{"compound": "Pd7Au3", "space_group": "C2/m", "method": "MACE-MPA-0 (machine-learned potential)", "formation energy per atom [eV atom⁻¹]": -0.1}
{"compound": "ZrPt5Zn4", "space_group": "P4/mmm", "system": "neutral Zn vacancy (site 1 of 2), 40-atom cell", "method": "r2SCAN", "mean outward relaxation of the nearest neighbours around the defect [angstrom]": -0.042, "largest host-atom relaxation distance [angstrom]": 0.152}
{"compound": "Sr5Sn3", "space_group": "Fmmm", "system": "Si substituting for Sn (8-fold site), 1 in 12", "method": "HSE06", "calculated HOMO-LUMO energy gap ΔE_HL [eV]": 0.000}
{"compound": "Bi2 Mn1 Te4", "space_group": "No. 2", "system": "Sn-for-Bi substitution (6-fold site), on 1 of 8 sublattice sites", "method": "LDA", "remark": "not the ground state", "calculated HOMO-LUMO energy gap ΔE_HL [eV]": 0.000}
{"compound": "Ag1 Al1 Au14", "space_group": "No. 123", "system": "neutral Au monovacancy (site 4 of 5), 32-atom cell, chemical potentials of the pure elements", "method": "r2SCAN", "E_f [eV]": 0.4}
{"compound": "As1 Ba2 Sb1 Zn1", "space_group": "No. 11", "system": "neutral As monovacancy, 30-atom simulation cell", "method": "r2SCAN", "mean outward relaxation of the nearest neighbours around the defect [angstrom]": -0.493, "largest host-atom relaxation distance [angstrom]": 0.495}
{"compound": "C3 P2 Ti5", "space_group": "No. 166", "system": "neutral H interstitial defect, 40-atom cell, chemical potentials of the pure elements", "method": "HSE06", "remark": "doubtful: it includes the strain energy of another functional's geometry", "E_f [eV]": 0.7}
{"compound": "TaW5Mo2", "space_group": "I4/mmm", "system": "neutral Mo vacancy, 32-atom cell, from the pure elements", "method": "HSE06", "remark": "doubtful: it includes the strain energy of another functional's geometry", "E_f [eV]": 5.0}
{"compound": "Au1 Cl3 K4", "space_group": "No. 221", "system": "Se-for-Cl substitution, on 1 of 12 sublattice sites", "method": "PBEsol", "total spin moment per cell [μB]": 1, "maximum site-projected spin moment [μB]": 0.719}
{"compound": "Cd1 Cu2 Se3 Sn1 Te1", "space_group": "No. 1", "method": "HSE06", "calculated width of the largest electronic gap close to E_F [eV]": 0.722, "calculated HOMO-LUMO energy gap ΔE_HL [eV]": 0.722}
{"compound": "Y2SiS", "space_group": "I41/amd", "system": "neutral S vacancy, 32-atom cell", "method": "PBEsol", "near-Fermi-level density of states (DOS, window half-width ≈ 0.4 eV) [states/eV per atom]": 0.345}
{"compound": "Cu4 Pd4 Pt1(110)", "space_group": "No. 139", "system": "11.4 Å thick layer", "method": "optPBE-vdW", "remark": "doubtful: it includes the strain energy of another functional's geometry", "surface energy per unit area [J/m²]": 1.6}
{"compound": "Co4 Ni1 Pd1(010)", "space_group": "No. 38", "system": "6.4 Å thick layer", "method": "r2SCAN", "magnetic moment per atom [μB/atom]": 1.5}
{"compound": "Ag1 Al2 Au1 O4(11-20)", "space_group": "No. 187", "system": "7.2 Å thick layer", "method": "HSE06", "calculated band gap [eV]": 1.6}
{"compound": "Ga1 Ir4 Y4", "space_group": "No. 12", "system": "neutral Ga-on-Ir antisite (10-fold site), 27-atom cell, chemical potentials of the pure elements", "method": "r2SCAN", "E_f [eV]": 0.8}
{"compound": "Cd2 S3 Te3 Zn4", "space_group": "No. 156", "system": "Hg-for-Cd substitution (next to 3 S and 1 Te), on 1 of 8 sublattice sites", "method": "MACE-MPA-0+D3(BJ) (machine-learned potential)", "substitution energy [eV]": 0.9}